Th4Co5AlSi14 (I4) was studied in r2SCAN, where its ΔH_f equals -0.49 eV per atom. NaTl2SbTe3 (P2_13, #198) was studied in HSE06, where its calculated smallest valence-to-conduction band separation at the same k-point equals 1.29 eV. Within r2SCAN+U, Ni17V12O48 (C2/m, #12) is found to have a shear modulus μ of 61 GPa and a modulus of elasticity in tension of 158 GPa. Within r2SCAN+rVV10, a (1 2 0) slab of ordered Mg0.2Zn0.8Te (I-4, #82) is found to have a VBM depth below vacuum of 5.53 eV.